Computed values

RuCo$_2$CuAl$_4$ [#123], Ni-for-Co substitution (Ni$_{\mathrm{Co}}$) (site 1 of 2), 1 out of 8 by HSE06 -> substitution energy -0.84 eV
HfZrAsP [P-3m1], Y substituting for Hf, 1 in 8 by PET-OMAD-S (machine-learned potential) -> substitution energy -0.35 eV
Ti$_2$Si$_3$ [#194], Mn-for-Ti substitution (Mn$_{\mathrm{Ti}}$), 1 out of 16 by r²SCAN -> substitution energy 1.21 eV
HfZr2S6 [R-3], Sn substituting for Hf, 1 in 4 by r2SCAN+rVV10 -> substitution energy 4.43 eV
SrPbCdO2Cl2 [Cm], Se substituting for Cl (next to 2 Cd and 2 Sr), 1 in 8 by r2SCAN+rVV10 -> substitution energy 2.75 eV
In$_2$BP$_3$ [#119], Fe-for-In substitution (Fe$_{\mathrm{In}}$), 1 out of 10 by HSE06 (remark: doubtful: it includes the strain energy of another functional's geometry) -> substitution energy 0.56 eV
WMo$_2$Cr [#123], Fe-for-Mo substitution (Fe$_{\mathrm{Mo}}$), 1 out of 16 by r²SCAN (remark: doubtful: the cells may be in different spin or electronic states, so their differences needn't come from the stated change) -> substitution energy 0.60 eV
NbAu$_2$ [#191], Cd-for-Au substitution (Cd$_{\mathrm{Au}}$), 1 out of 18 by r2SCAN+rVV10 -> substitution energy 0.59 eV
ZrNiInSe$_3$ [#63], Co-for-Ni substitution (Co$_{\mathrm{Ni}}$), 1 out of 6 by r²SCAN (remark: doubtful: the cells may differ in a second way, such as a distortion that only some of them made, so their differences needn't come from the stated change) -> substitution energy -0.16 eV
AuCu$_2$Zn [#139], Ga-for-Au substitution (Ga$_{\mathrm{Au}}$), 1 out of 8 by r2SCAN+D3(BJ)-ATM -> substitution energy 0.10 eV
HfS3 [P21/m], Ce substituting for Hf, 1 in 12 by HSE06+D3(BJ) (remark: doubtful: it includes the strain energy of another functional's geometry) -> substitution energy -0.33 eV
Mg$_2$Ga [#189], Ca-for-Mg substitution (Ca$_{\mathrm{Mg}}$) (13-fold site), 1 out of 18 by r2SCAN+rVV10 -> substitution energy -0.67 eV